First-principles data

Calculations on C$_{20}$H$_{22}$F$_{6}$S$_{2}$Sb (P$\bar{1}$) with HSE06 yield a calculated E$_{g}$ (direct) of 2.44 eV and a calculated band-gap energy (incl. SOC) of 1.18 eV. Calculations on calcium neptunate (C2/m) with HSE06 yield a calculated E$_{g}$ (direct) of 2.68 eV. Calculations on CaLaCrSnO$_{6}$ (Pc) with HSE06 yield a calculated E$_{g}$ (direct) of 3.93 eV and a calculated band-gap energy (incl. SOC) of 3.91 eV. With HSE06, we obtain for Na2Dy2B2TeO10 (P21/c) (remark: 4f levels left out) a calculated E$_{g}$ (direct) of 5.05 eV, a calculated band-gap energy (incl. SOC) of 5.00 eV and a calculated minimum direct band gap with spin-orbit coupling of 5.05 eV. Calculations on Na$_{2}$CaPuO$_{4}$ (P2/m) with HSE06 yield a calculated E$_{g}$ (direct) of 3.52 eV. With HSE06, we obtain for RhSCl (P3m1) a calculated E$_{g}$ (direct) of 2.71 eV, a calculated band-gap energy (incl. SOC) of 2.29 eV and a calculated minimum direct band gap with spin-orbit coupling of 2.55 eV. With HSE06, we obtain for platinic bromide (P2/c) a calculated E$_{g}$ (direct) of 1.93 eV, a calculated band-gap energy (incl. SOC) of 1.80 eV and a calculated minimum direct band gap with spin-orbit coupling of 1.91 eV. With HSE06, we obtain for CsHg$_{4}$I (F$\bar{4}$3m) a calculated E$_{g}$ (direct) of 1.13 eV, a calculated band-gap energy (incl. SOC) of 0.59 eV and a calculated minimum direct band gap with spin-orbit coupling of 0.92 eV. With HSE06, we obtain for Rb$_{2}$PuS$_{3}$ (C2/m) a calculated E$_{g}$ (direct) of 1.72 eV. With HSE06, we obtain for CsTlNiBr$_{4}$ (P2$_{1}$/m) a calculated E$_{g}$ (direct) of 2.94 eV and a calculated band-gap energy (incl. SOC) of 2.87 eV. Calculations on CrAsSe (P2$_{1}$3) with HSE06 yield a calculated E$_{g}$ (direct) of 1.88 eV. Calculations on Zn$_{3}$(PO$_{4}$)$_{2}$·4H$_{2}$O (P$\bar{1}$) with HSE06 yield a calculated E$_{g}$ (direct) of 6.11 eV and a calculated band-gap energy (incl. SOC) of 6.01 eV.